DFT results

Calculations on the (001) facet of rock-salt BaS (Fm-3m) (19.3 Å thick film) with PBE+D3(BJ) yield a surface energy of 0.47 J/m2.

Calculations on the (110) facet of ZnSe (18.3 Å thick film) with Stillinger-Weber (force field) yield a surface energy of 0.95 J/m2. In experiments on it, the surface energy is 0.6 J/m² ((110) face, fracture energy, fracture experiments).

Calculations on the (001) surface of KSbO2 (C2/c) (6.9 Å film) with PBE+D3(BJ) (remark: doubtful: it includes the strain energy of another functional's geometry) yield a surface energy of 0.48 J/m2.

Calculations on the (001) surface of γ-LiFeO2 (I41/amd) (8.4 Å film) with rigid-ion Morse (force field) (remark: not the ground state) yield a surface energy of 2.21 J/m2.

Calculations on the (10-10) facet of rhombohedral Hf2CO (R-3m) (4.7 Å thick film) with r²SCAN (remark: doubtful: it includes the strain energy of another functional's geometry) yield a surface energy of 2.36 J/m2.

With PET-MAD-S 1.6+D3(BJ) (machine-learned potential), we obtain for the (110) surface of Sc3Al2N5 (I4/mmm) (6.5 Å film) a surface energy of 1.58 J/m2.

Calculations on the (001) facet of tetragonal TiNbN2 (I4_1/amd) (10.7 Å thick film) with PET-OMAD-S (machine-learned potential) yield a surface energy of 1.05 J/m2.

Calculations on the (110) surface of cubic BAs (F-43m) (10.2 Å film) with SevenNet-l3i5 (machine-learned potential) yield a surface energy of 1.02 J/m2.

Calculations on the (110) facet of tetragonal MoFeCuMg (P4mm) (5.6 Å thick film) with PET-OMat-S (machine-learned potential) yield a surface energy of 1.62 J/m2.

With GGA-PBEsol, we obtain for the (001) facet of monoclinic HfZrO4 (P2_1/c) (8.0 Å thick film) a surface energy of 1.54 J/m2.

Calculations on the (0001) facet of rhombohedral InGaO3 (R-3) (4.7 Å thick film) with PBE+D3 (remark: doubtful: it includes the strain energy of another functional's geometry) yield a surface energy of 1.54 J/m2.

With EAM (force field), we obtain for the (001) facet of orthorhombic FeCo2 (Cmcm) (6.1 Å thick film) a surface energy of 1.79 J/m2.

Calculations on the (11-20) facet of hexagonal RhGe (P6_3mc) (3.7 Å thick film) with DFT-LDA (remark: doubtful: it includes the strain energy of another functional's geometry) yield a surface energy of 0.50 J/m2.

Calculations on the (001) facet of β-TaNO (P2_1/c) (10.3 Å thick film) with vdW-DF-C09 (remark: doubtful: it includes the strain energy of another functional's geometry) yield a surface energy of 2.21 J/m2.

Calculations on the (001) facet of rutile HfO2 (P4_2/mnm) (11.3 Å thick film) with SevenNet-0 (machine-learned potential) yield a surface energy of 1.84 J/m2.

With GGA-PBE, we obtain for the (100) facet of orthorhombic HfTiN (Pmn2_1) (6.3 Å thick film) a surface energy of 2.37 J/m2.

Calculations on the (001) surface of rock-salt ZrN (Fm-3m) (15.9 Å film) with PET-MAD-S 1.6 (machine-learned potential) yield a surface energy of 1.41 J/m2.

Calculations on the (11-20) facet of trigonal GeC5 (P3m1) (8.3 Å thick film) with SevenNet-0 (machine-learned potential) yield a surface energy of -0.93 J/m2.

With GGA-PBEsol, we obtain for the (10-10) facet of hexagonal TiS (P6_3/mmc) (11.0 Å thick film) (remark: doubtful: it includes the strain energy of another functional's geometry) a surface energy of 1.31 J/m2.

Calculations on the (11-20) surface of In5P3Sb2 (R3m) (8.7 Å film) with GGA-PBEsol yield a surface energy of 0.47 J/m2.

Calculations on the (001) facet of orthorhombic CoFe (Imma) (7.9 Å thick film) with DFT-LDA (remark: doubtful: it includes the strain energy of another functional's geometry) yield a surface energy of 3.09 J/m2.

With GGA-PBEsol, we obtain for the (100) facet of tetragonal Cs5ClBr4 (I4/m) (11.3 Å thick film) a surface energy of 0.13 J/m2.

Calculations on the (10-10) facet of α-Ta2C (5.4 Å thick film) with GGA-PBE (remark: doubtful: it includes the strain energy of another functional's geometry) yield a surface energy of 3.63 J/m2.

Calculations on the (001) surface of Na2S (Pnma) (12.5 Å film) with PET-OMat-S (machine-learned potential) yield a surface energy of 0.36 J/m2.